DFT results

The reaction [C4H9S]* + HfCl4 → Cl* + [C4H9S]HfCl3* at a full inhibitor layer of butanethiol (bound by BuSH + OH* → C4H9S* + H2O; 3.8 per nm²) on m-HfO₂(-111) with surface hydroxyls present as bridging OH (2.3 nm⁻²) and terminal OH (2.3 nm⁻²) (1.31 nm² periodic slab model) was studied in HSE06-D3(BJ)//r²SCAN+rVV10 (remark: not checked against measurements; the top may be a constrained point on the way into the layer; the top of the way in, as none of the reaction's own was located), where its transition-state energy relative to the separated reactants equals -0.53 eV.
The reaction Ru(tmm)(CO)3 → Ru(tmm)(CO)2* + CO* (Ru(tmm)(CO)3 = tricarbonyl(trimethylenemethane)ruthenium) at a full inhibitor layer of octylphosphonic acid (bound by OctPO3H2 → PC8H18O3* + ½ H2; 5.7 per nm²), less one molecule per cell, on bare Ru(0001) surface (1.57 nm² supercell, gas pressure 10 Pa) was studied in transition-state theory on rev-vdW-DF2//r²SCAN+rVV10 (remark: not checked against measurements; from a constrained structure, not a true saddle; the inhibitors move aside, over an unknown barrier; the reference layer relaxed to a lower form; with estimated vibrations), where its lg(k/s⁻¹) for the reaction starting from the adsorbed state, 250 °C equals -37.5.
The reaction [CHO2]* + Ru(tmm)(CO)3 → [CHO2]Ru(tmm)(CO)2* + CO (Ru(tmm)(CO)3 = tricarbonyl(trimethylenemethane)ruthenium) at a full inhibitor layer of HCOOH (bound by HCOOH → CHO2* + ½ H2; 6.7 per nm²) on bare Cu(111) surface (1.48 nm² supercell, gas pressure 10 Pa) was studied in transition-state theory on r²SCAN+rVV10 (remark: not checked against measurements; an unconfirmed saddle; with estimated vibrations), where its Arrhenius activation energy of the reaction from the adsorbed state at 250 °C equals 1.78 eV, its log10 of the forward prefactor in s⁻¹ at 250 °C, with the adsorbed state as the initial state equals 12.6, its lg(k/s⁻¹) for the reaction starting from the adsorbed state, 250 °C equals -4.6, its log10(k_rev/s⁻¹) at 250 °C equals 6.6 and its log10 of the reaction probability per surface collision at 250 °C equals -17.9.
Bis(N,N'-diisopropylacetamidinato)cobalt adsorbed on methyl-terminated amorphous SiO₂ with residual OH (2.8 Si-CH₃ and 1.4 OH per nm²), a model of SiOCH (1.45 nm² supercell, gas pressure 10 Pa) was studied in transition-state theory on ωB97M-V//r²SCAN+rVV10 (remark: not checked against measurements; one patch of a glass that a learned potential made; the slab may have a lower form), where its common logarithm of the fraction of sites occupied by the intact molecule at equilibrium at 250 °C, disregarding reactions equals -5.7.
The reaction Hf(NMe2)4 → C8H23HfN4* + H* (by C-H scission; Hf(NMe2)4 = tetrakis(dimethylamido)hafnium) at a full inhibitor layer of dichlorodimethylsilane (bound by SiMe2Cl2 → SiC2H6* + 2 Cl*; 2.0 per nm²) on bare W(110) surface (1.48 nm² supercell, gas pressure 10 Pa) was studied in transition-state theory on r²SCAN+rVV10 (remark: not checked against measurements; assumes that the H is carried off; the inhibitors move aside, over an unknown barrier; with estimated vibrations), where its common logarithm of the net per-site reaction rate in s⁻¹ at 150 °C, competition from other reactions ignored equals -1.5, its common logarithm of the net per-site reaction rate in s⁻¹ at 250 °C, competition from other reactions ignored equals -2.5 and its common logarithm of the net per-site reaction rate in s⁻¹ at 350 °C, competition from other reactions ignored equals -3.2.
The reaction [C4H10Si]H* + Ru(EtCp)2 → [C4H10Si]Ru(EtCp)* + EtCpH (Ru(EtCp)2 = bis(ethylcyclopentadienyl)ruthenium) at a full inhibitor layer of butylsilane (bound by SiH3(nBu) → SiC4H11* + ½ H2; 5.6 per nm²) on pristine (100) surface of TiN (1.78 nm² periodic slab model) was studied in r²SCAN+rVV10 (remark: not checked against measurements; from a constrained structure, not a true saddle; other bonds change too), where its transition-state energy relative to the separated reactants equals 7.23 eV and its reaction barrier from the adsorbed state equals 7.71 eV.
Within transition-state theory on r²SCAN+rVV10, the reaction RuCpEt(CO)2 → C9H9O2Ru* + H* (by C-H scission; RuCpEt(CO)2 = dicarbonyl(cyclopentadienyl)(ethyl)ruthenium) on disordered RuO₂ layer on Ru(0001), with 3.8 OH per nm² (a model of ruthenium's native oxide) (1.57 nm² supercell, gas pressure 10 Pa) (remark: this method missed its lab check on sticking probabilities; one patch of a glass that a learned potential made) is found to have an Arrhenius activation energy of the reaction from the adsorbed state at 250 °C of 0.70 eV, a log10 of the forward prefactor in s⁻¹ at 250 °C, with the adsorbed state as the initial state of 13.1, a lg(k/s⁻¹) for the reaction starting from the adsorbed state, 250 °C of 6.3, a log10(k_rev/s⁻¹) at 250 °C of 1.4 and a log10(forward TOF / s⁻¹) at 250 °C, without the back reaction of 2.2.
Within transition-state theory on rev-vdW-DF2//r²SCAN+rVV10, the reaction [C6H5O]* + HfCl4 → Cl* + [C6H5O]HfCl3 at a full inhibitor layer of phenol (bound by phenol → C6H5O* + H*; 1.7 per nm²) on amorphous Si₃N₄ with surface densities of 4.3 NH₂ and 4.3 NH per nm² (1.16 nm² supercell, gas pressure 10 Pa) (remark: not checked against measurements; its edge-sharing tetrahedra may be unusually reactive; one patch of a glass that a learned potential made; the slab has a lower form; with estimated vibrations) is found to have a lg(k/s⁻¹) for the reaction starting from the adsorbed state, 250 °C of -6.0.